Formula  Functional  Result
hexagonal AgCoO2(10-10)/tetragonal CuInS2(101)  r2SCAN+rVV10 with HSE06 band edges  valence band offset ΔEv (positive if lower in CuInS2) -1.25 eV; conduction band offset ΔEc (positive if lower in CuInS2) 0.357 eV
I-42m Cu2HgSiTe4(001) on C2/m GaTe(20-1)  r2SCAN+rVV10 with HSE06 band edges  valence band offset ΔEv (positive if lower in GaTe) 0.659 eV; conduction band offset ΔEc (positive if lower in GaTe) -0.298 eV